Computed values

compound, symmetry, system, functional, remark, result, measured
hexagonal ZnSe, -, "(101̄0) surface, 10.4 Å film", HSE06@PBE, -, calculated band-gap energy 2.71 eV, "bulk ZnSe (wurtzite, P63mc): band gap 2.83 eV"
cubic La₂C₃, I4̄3d, "neutral vacancy on the C sublattice (V_{C}), 40-atom cell", DFT (PBEsol), -, electronic DOS in a window of about ±0.4 eV centered on the Fermi energy 0.541 states/eV per atom, -
tetragonal HfCd, P4/nmm, "(110) surface, 8.6 Å film", PET-MAD-S 1.6 (machine-learned potential), -, surface formation energy 1.64 J m-2, -
orthorhombic In₂Al₃P₅, Imm2, -, HSEsol, -, calculated band-gap energy 1.84 eV, -
rhombohedral Co₃PdSi₄, R3, "neutral Pd antisite on the Si site (Pd_{Si}) (next to 6 Co, 1 Pd and 6 Si), 32-atom cell, from the pure elements", PET-OMat-S (machine-learned potential), -, defect formation energy 0.57 eV, -
Al2FeCo3, P-3m1, -, EAM (force field), -, bulk modulus 162 GPa, -
chalcopyrite ZnSiAs2, I-42d, "neutral As vacancy, 32-atom cell, from the pure elements", DFT (PBE), doubtful: it includes the strain energy of another functional's geometry, defect formation energy 2.54 eV, -
cubic Gd₂O₃, Ia3̄, -, r2SCAN meta-GGA, -, highest spin magnetic moment among all atomic sites 6.854 μ_B, -
cubic SrSn₃, Pm3̄m, -, SCAN, doubtful, electronic DOS in a window of about ±0.4 eV centered on the Fermi energy 0.466 states/eV per atom, -
hexagonal ThRhAl, P6̄2m, "Zn dopant on an Al site (Zn_{Al}), 16.7% Zn", r2SCAN meta-GGA, -, "lattice parameter a 7.161 angstrom; c-axis lattice parameter 4.153 angstrom; ⟨dNN⟩ (dopant site, 6-fold coordination) 2.815 angstrom; ΔV_atom/V_atom -0.313 %", -
Ag3Cl2Br, Immm, -, DFT (PBE), -, volume 23.0 A^3/atom, -
orthorhombic AuCuIn₈, C222, "(010) surface, 17.9 Å film", DFT (PBE), -, average nearest-neighbour interatomic distance 2.800 angstrom; extent of the slab's atomic coordinates along the surface normal 15.05 angstrom; minimum atomic pair distance r_min 2.783 angstrom, -